Simulation summary

At the r2SCAN+rVV10 shifted to the HSE06 gap level, ScInO2Cl2 (No. 25) shows a n_∞ of 1.86, a clamped-ion dielectric permittivity ε(∞) of 3.46, a real refractive index (589 nm) of 1.89, a static electronic birefringence of 0.087, a birefringence value (Δn) at λ = 589 nm of 0.093 and a V-number of 35.

At the r2SCAN meta-GGA level, Sr2Ir3InSn4 (No. 115) shows a (ρλ)_max (worst transport axis) of 34.7 ×10⁻¹⁶ Ω m².

According to r2SCAN meta-GGA, Y4GeAs2S (No. 10) has a lightness (L*) of 65, an a* (CIELAB colour) of 0.00, a b* value of 0.00 and a CIE 1976 a,b chroma of 0.00.

According to r2SCAN+rVV10, BeHI (No. 36) has a theoretical bandgap energy of 4.33 eV.

According to r2SCAN+rVV10, 2H-niobium disulfide (No. 194) has a (ρλ)_max (worst transport axis) of 57.7 ×10⁻¹⁶ Ω m².

At the r2SCAN meta-GGA level, RbAu(IO3)4 (No. 5) shows a bulk modulus B_0 of 21 GPa.

At the r2SCAN meta-GGA level, K3Ca2SbO6 (No. 12) shows a Sb quadrupolar coupling constant C_Q (absolute value) of 25.3 MHz and a max. NQR freq. (Sb) of 7.58 MHz.

At the r2SCAN meta-GGA level, Pt3CuB (R-3m) shows an average atomic basin volume of platinum from Bader analysis of 17.0 Å^3, an average atomic basin volume of copper from Bader analysis of 12.4 Å^3 and an average atomic basin volume of boron from Bader analysis of 5.7 Å^3.